Calculated properties

We ran r²SCAN on the Mg-Au-In compound Mg2AuIn in P4/mmm, no. 123 and found that its G is 19.7 GPa, its modulus of elasticity is 53.3 GPa, its ν is 0.35, its ρ is 7.43 g cm⁻³, its inverse volume compressibility is 59.3 GPa and its AU is 1.2. We ran r²SCAN on Zr5Ru3 in P4/mmm and found that its G is 71.1 GPa, its modulus of elasticity is 185 GPa, its ν is 0.30, its ρ is 8.48 g cm⁻³, its inverse volume compressibility is 154 GPa and its AU is 0.31. When HfTi2P in Cmcm is calculated with r²SCAN, the G is 86.6 GPa, the modulus of elasticity is 218 GPa, the ν is 0.26, the ρ is 7.66 g cm⁻³, the inverse volume compressibility is 152 GPa and the AU is 0.25. When Rb4PdAs2S8 in P-1 is calculated with r2SCAN+rVV10, the G is 7.1 GPa, the modulus of elasticity is 18.5 GPa, the ν is 0.31, the ρ is 3.35 g cm⁻³, the inverse volume compressibility is 14.5 GPa and the AU is 4.1. When the La-Ni-Al compound La2Ni4Al5 in Fmmm, no. 69 is calculated with r²SCAN, the G is 52.4 GPa, the modulus of elasticity is 134 GPa, the ν is 0.28, the ρ is 5.59 g cm⁻³, the inverse volume compressibility is 99.8 GPa and the AU is 0.38. When the Ca-La-Sn compound Ca3LaSn12 in P4/mmm, no. 123 is calculated with r²SCAN, the G is 27.3 GPa, the modulus of elasticity is 69.7 GPa, the ν is 0.28, the ρ is 6.51 g cm⁻³, the inverse volume compressibility is 51.9 GPa and the AU is 0.15. We ran r²SCAN on La2Rh3Sb2 in I213 and found that its G is 30.5 GPa, its modulus of elasticity is 80.7 GPa, its ν is 0.32, its ρ is 8.30 g cm⁻³, its inverse volume compressibility is 75.5 GPa and its AU is 0.05. We ran r²SCAN on Sc6InS4 in Cmcm and found that its G is 50.5 GPa, its modulus of elasticity is 128 GPa, its ν is 0.27, its ρ is 3.98 g cm⁻³, its inverse volume compressibility is 92.4 GPa and its AU is 0.47. We ran r2SCAN+U on InGeMoO6 in P42nm and found that its G is 107 GPa, its modulus of elasticity is 278 GPa, its ν is 0.30, its ρ is 6.35 g cm⁻³, its inverse volume compressibility is 230 GPa and its AU is 0.96. We ran r²SCAN on Nb2Cu2GeSi in P4mm, no. 99 and found that its G is 95.4 GPa, its modulus of elasticity is 244 GPa, its ν is 0.28, its ρ is 7.99 g cm⁻³, its inverse volume compressibility is 186 GPa and its AU is 0.45. We ran r²SCAN on the Fe-Rh-Al compound FeRhAl2 in P4/mmm, no. 123 and found that its G is 99.5 GPa, its modulus of elasticity is 248 GPa, its ν is 0.25, its ρ is 6.83 g cm⁻³, its inverse volume compressibility is 163 GPa and its AU is 0.21. When TiMnFe2Ir2Al2 in C2, no. 5 is calculated with r²SCAN, the G is 73.0 GPa, the modulus of elasticity is 191 GPa, the ν is 0.31, the ρ is 10.1 g cm⁻³, the inverse volume compressibility is 163 GPa and the AU is 4.9.